DFT results

Hg3STe2 in Imm2
functional: PBEsol+D3(BJ)
volume per atom: 31.0 Å3/atom

SrCaHgF6 in Imm2
functional: DD-PBE0
calculated minimum direct band gap: 7.550 eV

In4SbP3 in Pm-3m
functional: PET-OMAD-S (machine-learned potential)
shear modulus (VRH average): 29.62 GPa
E_VRH: 78.14 GPa
C11: 159.1 GPa
C12: 28.35 GPa
C44: 16.31 GPa
isotropic Poisson ratio (VRH): 0.319

Sc2CrN3 in I4/mmm, in the Sc2TiN3 lattice
functional: DFT (r2SCAN)
density of states within about 0.2 eV of the Fermi energy: 0.054 states/eV per atom
electron spin polarization in an energy window around EF: 68.80 %
max. atomic spin moment ms: 2.598 μB

YRhIn2 in Cmcm
functional: DFT-LDA
volume per atom: 20.5 Å3/atom

AuIrSe2 in R-3m
functional: hybrid DFT (HSE06)
calculated minimum direct band gap: 2.215 eV

PbTe2 in I4/mcm, applied [110]–[001] shear of +4.5%
functional: DFT (PBEsol)
density of states within about 0.2 eV of the Fermi energy: 0.172 states/eV per atom
total energy per atom referenced to zero strain: 4.777 meV/atom
shearing stress: 1.052 GPa

Fe3PdC in Pm-3m
functional: rSCAN
volume per atom: 11.5 Å3/atom

Al8P4As3Sb in P3m1, uniaxially strained by -2.25% along [11-20]
functional: DFT (r2SCAN)
lowest optical-branch frequency at the BZ center (negative for an imaginary mode): 35.97 cm⁻¹

Sr2CdSb2 in Cmc2_1
functional: hybrid DFT (HSE06)
ω_max(Γ) of the simulation cell: 152.2 cm⁻¹

SnWS4 in P-6m2
functional: r2SCAN+D3(BJ)
remark: without LO-TO splitting
ω_max(Γ): 415 cm⁻¹

CaCrMnP2 in I-4m2
functional: DFT (PBEsol)
density of states within about 0.2 eV of the Fermi energy: 0.576 states/eV per atom
electron spin polarization in an energy window around EF: -2.19 %
max. atomic spin moment ms: 1.638 μB

ScWN3 in R3c
functional: DFT (r2SCAN)
density ρ: 7.781 g/cm^3
⟨dNN⟩: 1.933 Å
lattice parameter a: 5.318 Å
length of lattice vector c: 14.16 Å
mean distance between the scandium site and the 6 closest atoms: 2.227 Å

TiGeO4 in I-4m2
functional: HSEsol
calculated electronic band gap: 4.02 eV

Ti3Mo3Ge2Si in P-62m
functional: r2SCAN+SOC
volume per atom: 15.4 Å3/atom

Sc2AuCuGe2 in P3m1
functional: DFT (r2SCAN)
calculated electronic band gap: 0.00 eV

Ga2Sb2Te5Se in Cm, in the Ga2Al2Te5Se lattice
functional: rVV10
remark: without LO-TO splitting
ω_max(Γ): 241 cm⁻¹

LaSb2O4I in P4/mmm
functional: r2SCAN-L
electron effective mass: 0.21 m0

Sn2GeSiO8 in C2/m
functional: rigid-ion Morse (force field)
remark: without LO-TO splitting
ω_max(Γ): 929 cm⁻¹

MnSiO3 in Pmma, in the CuSiO3 lattice
functional: B1WC
magnetization M: 1.00 μB/atom

Pt2NiRu5 in I4/mmm, in the Co2NiRu5 lattice
functional: DFT (r2SCAN)
lowest optical-branch frequency at the BZ center (negative for an imaginary mode): 110.6 cm⁻¹

wurtzite MgS in P6_3mc
functional: DFT (PBEsol)
ω_max(Γ) of the simulation cell: 348.4 cm⁻¹

RbGaF3 in P-1
functional: DFT (PBEsol)
one-third of the trace of the high-frequency dielectric tensor: 2.243
directionally averaged long-wavelength refractive index: 1.498

Sc2InGaO6 in P-3m1
functional: mBJ
electron effective mass: 0.41 m0